Simulation summary

formula, space group, system, method, remark, result
the reaction NiCl2* → NiCl* + Cl* on Al/Ni-terminated NiAl(110) precovered with 5.3 C2H5 per nm², -, 0.94 nm² cell, harmonic transition-state theory on r²SCAN+rVV10//rev-vdW-DF2, "the same calculation in rev-vdW-DF2 missed its lab check on clean surfaces' barriers; the layer rearranges into a lower form than its reference; the layer has a lower arrangement that the search missed; the saddle has no imaginary mode on a rigid slab; counts from the reactant's rearranged layer; the top may be too high, as its layer is in a higher form than the reactant's", decadic logarithm of the forward rate coefficient in s⁻¹ at 200 °C 7.2; decadic logarithm of the forward rate coefficient in s⁻¹ at 300 °C 8.1; decadic logarithm of the forward rate coefficient in s⁻¹ at 400 °C 8.8
cubic ZrN, #225, "Br at a vacancy trap on the Zr sublattice, Br coordinated by 6 N and 4 Zr, vacancy formation energy included, Br referenced to Br2 gas and removed Zr to elemental Zr", PBEsol on rescaled r²SCAN geometries, not checked against measurements, solution energy without ZPE correction 7.45 eV; ZPE-corrected solution energy (ZPE from r2SCAN) 7.48 eV
wurtzite GaN, #186, "palladium on the gallium site, charge 0, spin 3/2, about C3v symmetry, nucleus: N with 4 Ga at 1.94 to 1.95 Å, 4.92 Å from the atom with the most spin, mean of 6 alike", PBEsol on HSE06 geometries, -, a_iso(¹⁴N) 1.23 MHz; dipolar hyperfine coupling T of ¹⁴N (A∥ = A_iso + 2T) 0.39 MHz; ¹⁴N quadrupole coupling constant e²qQ/h -0.07 MHz; Voronoi spin population of the atom 0.021 electrons
orthorhombic TiSi, #62, argon diffusing interstitially, RPBE on rescaled r²SCAN geometries, "not checked against measurements; the small cell strains the interstitial, raising its energy; the small cell strains the saddle, raising its energy; one hop wasn't confirmed by a DFT saddle, so a barrier may be higher", migration energy Em along [010] excluding zero-point energy 1.30 eV; activation energy for migration parallel to [010] including r2SCAN zero-point energy 1.29 eV
gas-phase abstraction Ru(dmbd)(CO)3 + Br → Ru(CH3C(CH2)C(CH2)CH2)(CO)3 + HBr, -, "dmbd: 2,3-dimethylbutadiene", transition-state theory with Eckart tunneling on PBE0-D3(BJ)//ωB97X-D3(BJ), not checked against measurements, "log10 rate constant (cm3 molecule-1 s-1, 100 °C, high-P limit) -12.8; log10 rate constant (cm3 molecule-1 s-1, 200 °C, high-P limit) -12.7; log10 rate constant (cm3 molecule-1 s-1, 300 °C, high-P limit) -12.6; log10 rate constant (cm3 molecule-1 s-1, 400 °C, high-P limit) -12.5"
"Br abstraction from ZrBr4* by adsorbed Al(N(CH3)2)3, giving Al(N(CH3)2)3Br* and ZrBr3*, on D023-structured ZrAl3(110) with Al termination", -, -, optB88-vdW//rev-vdW-DF2, this method puts whole depositions too far uphill, energy of reaction with all species adsorbed separately 0.78 eV
w-AlN, -, "defect pair of scandium on the aluminum site and boron on the aluminum site, charge +1, Cs symmetry, local vibrational mode: the 2nd highest of 2", r2SCAN, -, harmonic wavenumber ν̃ 959 cm^-1; harmonic local-mode frequency with boron-10 substituted for the defect's boron-11 atom 987 cm^-1
gas-phase dissociative ionization e⁻ + As(NEt2)2(OH) → As(NEt2)2⁺ + OH + 2 e⁻, -, -, r²SCAN-D4//ωB97X-D3(BJ), not checked against measurements, thermodynamic energy threshold E_thr at 0 K 9.08 eV
cubic InAl3As4, #215, "nickel on the indium site, chemically ordered alloy", HSE06, this method missed its lab check on levels, emission FWHM at room temperature for hole capture in charge state -2 0.22 eV
otherwise pristine 2×1-reconstructed silicon (001) surface, -, "loss peak (mostly the antisymmetric Si-H stretch of SiH2 bonded to two Ge) in the infrared difference spectrum (after less before, reacting groups only, field normal to the surface, 20 cm-1 line width) of the step SiH2* → SiH* + H* (bridging neighbouring atoms of two dimers in one row (Ge and Ge)), supercell cross-section 2.4 nm²", r²SCAN+rVV10, the product may have lower forms, band position (harmonic approximation) 2184 cm^-1
2H-WSe2, P63/mmc, "Nb on W's site next to interstitial H, 2H polytype, at the measured lattice, charge 0, atom: Nb with 1 H at 1.98 Å, 6 Se at 2.55 to 2.59 Å and 2 W at 3.27 Å, part of the defect", r2SCAN, -, net Bader charge on Nb in the ground state 1.48 e
amorphous In-Ga mixed oxide with a molar In-to-Ga ratio of 1:1, -, "In atom (bonded to 5 O; 3.63 Å from the defect) at interstitial H (charge +1; as a hydroxyl; nearest metals Ga at 2.4 Å, In at 2.6 Å, In at 2.6 Å, In at 2.7 Å and In at 2.9 Å)", r2SCAN, "such values missed their lab check, which had only other elements; a learned potential made the glass", ¹¹⁵In NQCC (C_Q) -166 MHz; EFG asymmetry parameter η 0.39
polar orthorhombic (Pca21) Hf0.25Zr0.75O2 with Al on 6.25% of the cation sites and compensating vacancies on 1.56% of the O sites, -, "fully relaxed Zr23Hf7Al2O63 supercell, one special quasi-random structure", LDA, not checked against measurements, average high-frequency dielectric constant ε∞ 5.30
"on Ru(10-11), the step SiH3OC(CH3)(CHC(CH3)(O))(a) → acac(a) + SiH3(a)", -, acac: acetylacetonate, RPBE//rev-vdW-DF2, "a lower, chelated state may have been missed; the path may rise further; it probably has a faster way to split; only an estimate, as no saddle converged", "forward barrier Ea,fwd, referenced to the adsorbed reactant 0.14 eV"
reactant complex of the gas-phase protolysis Cu(iPr-amd) + CH3CH(CH3)OH → Cu(CH3CH(CH3)O) + HiPr-amd, -, "singlet; HiPr-amd: N,N'-diisopropylacetamidine, iPr-amd: N,N'-diisopropylacetamidinate", ωB97X-D3(BJ), -, "entropy difference ΔS vs. free reactants (298 K, 1 bar) -188.3 J/(mol K); Hirshfeld partial charge summed over the first reactant's atoms 0.03 e"
reaction SiH3Cl* → SiH2Cl* + H* on Si-terminated IrSi(011) (axes b < a < c) precovered with 4.4 PF3 per nm², -, cell cross-section 1.57 nm^2, RPBE//rev-vdW-DF2, "the reactant is unbound in this method, so this means little", "forward barrier Ea,fwd, referenced to the adsorbed reactant 0.72 eV"